DFT results

Fe2OF3 (Amm2) was studied in r2SCAN+U, where its average volume per atom equals 11.6 Å^3/atom.
Within r2SCAN+rVV10, Na3Sr2NbSe6 (C2/m) is found to have an average volume per atom of 25.9 Å^3/atom.
Sc2CAs (P63/mmc) was studied in r2SCAN, where its average volume per atom equals 16.3 Å^3/atom.
CaPdZn11 (C2/m) was studied in r2SCAN, where its average volume per atom equals 15.5 Å^3/atom.
Within r2SCAN, SrScNpO6 (P-31c) is found to have an average volume per atom of 15.3 Å^3/atom.
Within r2SCAN+U, CaMg14TiO16 (P4/mmm) is found to have an average volume per atom of 9.8 Å^3/atom.
ZnHf4N2S (P-6m2) was studied in r2SCAN, where its average volume per atom equals 14.9 Å^3/atom.
Within r2SCAN+U, CaEuCr2O6 (Pmn21) is found to have an average volume per atom of 10.8 Å^3/atom.
Cs3CaSn2Br9 (P-3m1) was studied in r2SCAN+rVV10, where its average volume per atom equals 38.0 Å^3/atom.
C2H8Cl3MnN (P21/c) was studied in r2SCAN+rVV10, where its average volume per atom equals 11.7 Å^3/atom.
Mn3Al5 (I4/mmm) was studied in r2SCAN, where its average volume per atom equals 14.1 Å^3/atom.
CuRhTeO6 (P-31c) was studied in r2SCAN, where its average volume per atom equals 10.9 Å^3/atom.
Within r2SCAN+rVV10, C13H8ClF2NO (P-1) is found to have an average volume per atom of 10.2 Å^3/atom.
Within r2SCAN+rVV10, BaAcAsTe (R3m) is found to have an average volume per atom of 37.8 Å^3/atom.
VNi7 (P-6m2) was studied in r2SCAN, where its average volume per atom equals 10.7 Å^3/atom.
Within r2SCAN, SrAl2Ge2 (Pnma) is found to have an average volume per atom of 22.9 Å^3/atom.
KCdSn (Imm2) was studied in r2SCAN, where its average volume per atom equals 30.9 Å^3/atom.
Within r2SCAN+rVV10, K2CaMgSb2 (P-4m2) is found to have an average volume per atom of 34.6 Å^3/atom.
Within r2SCAN, K3TlSc2O6 (C2/m) is found to have an average volume per atom of 14.3 Å^3/atom.
Within r2SCAN, Y2Sc4In3C3 (C2/c) is found to have an average volume per atom of 19.6 Å^3/atom.
Ti2NiSb2 (P63/mmc) was studied in r2SCAN, where its average volume per atom equals 18.4 Å^3/atom.
BiTeO4F (C2/m) was studied in r2SCAN, where its average volume per atom equals 17.4 Å^3/atom.
PdCrO4 (Cmcm) was studied in r2SCAN, where its average volume per atom equals 12.9 Å^3/atom.
CePa2O7 (R-3m) was studied in r2SCAN, where its average volume per atom equals 13.5 Å^3/atom.